{"compound": "hydroxylated bixbyite Y2O3(111) substrate with 3.1 × 10¹⁴ bridging OH groups/cm²", "system": "surface Y atom (bonded to 5 O, and to N of the adsorbate; 1.1 Å below the adsorbate-free surface's top heavy atom) beside the adsorbed product of the step OH* + aniline → NHPh* + H2O, coverage 0.52 per nm²", "method": "PBEsol ΔSCF on r2SCAN+rVV10 geometries", "remark": "its lab check passed, but had no case like this; its calibration, in a metal, may not carry over; the product may have lower forms; less sure for a transition metal in a compound", "BE(Y 3d5/2) relative to E_vac of the surface prior to adsorption (single-line experimental calibration) [eV]": 160.15}